DFT results

compound & symmetry & system & theory & E_vac − E_CBM [eV] \\
\hline
iridium silicide (Ir3Si7) & Im-3m & (110) surface, top layer IrSi, then Si, from the bulk band edges & HSE06 hybrid DFT & 4.2 \\
rubidium gadolinium copper sulfide (RbGd2CuS4) & Cmcm & (001) surface, top layer RbCuS, then S, from the bulk band edges & r2SCAN meta-GGA & 2.8 \\
SrPdTeO6 & P312 & (11-20) surface, top layer a half layer of O, then a half layer of O and O, from the bulk band edges & HSE06 hybrid DFT & 4.9 \\
Na2CrO4·4H2O & P2_1/c & (001) surface, top layer a half layer of Na, then H, O, O, H, NaOH, O2H2, OH, H, H, 2 O, Cr, Cr, 2 O, H, H, OH, O2H2, NaOH, H, O, O, H, 2 Na and H, from the bulk band edges & HSE06 hybrid DFT & 2.6 \\
silver copper indium telluride (Ag3CuIn4Te8) & P-4 & (101) surface, top layer Te, then Te, 2 In, Te, Te and 2 In, from the bulk band edges & HSE06 hybrid DFT & 4.4 \\
BaBi2O6 & Fddd & (010) surface, ending in BaBi2O6 over BaBi2O6, from the bulk band edges & HSE06 hybrid DFT & 5.0 \\
rubidium hexachlorostannate(IV) (Rb2SnCl6) & Fm-3m & (110) surface, top layer 2 Cl, then Rb2SnCl2, from the bulk band edges & HSE06 hybrid DFT & 4.5 \\
strontium copper zirconium selenide (Sr2Cu2ZrSe5) & C2/m & (31-1) surface, top layer Cu, then SrSe, from the bulk band edges & HSE06 hybrid DFT & 3.8 \\
orthorhombic lanthanum rhodium oxide & - & (001) surface, top layer 2 O, then O, from the bulk band edges & HSE06 hybrid DFT & 3.2 \\
zinc beryllium selenide (ZnBeSe2) & Pmc2_1 & (110) surface, top layer ZnBeSe2, then ZnBeSe2, from the bulk band edges & HSE06 hybrid DFT & 2.7 \\
Ag2PdO2 & Immm & (013) surface, ending in O over Ag, from the bulk band edges & HSE06 hybrid DFT & 5.0 \\
Ca2NI & P6_3/mmc & (0001) surface, top layer a half layer of I, then Ca, from the bulk band edges & HSE06 hybrid DFT & 2.8 \\
copper molybdenum oxide (Cu3Mo2O9) & P-1 & (010) surface, top layer O, then O and Mo, from the bulk band edges & HSE06 hybrid DFT & 5.6 \\
ordered Hf0.5Zr0.5O2 & I4_1md & (211) surface, top layer O, then Zr, O, O and Zr, from the bulk band edges & r2SCAN meta-GGA & 2.5 \\
lanthanum zirconium oxide (La2Zr2O7) & Fd-3m & (211) surface, top layer a half layer of LaZr, then 2 O, from the bulk band edges & HSE06 hybrid DFT & 0.8 \\
strontium magnesium hydride (Sr6Mg7H26) & C2/m & (51-2) surface, top layer a half layer of H, then H, H, a half layer of H and 2 H, from the bulk band edges & r2SCAN meta-GGA & 1.8 \\